Simulation summary

DFT-r2SCAN run on LaScSi (I4/mmm) finished: atomic volume = 25.7 A^3/atom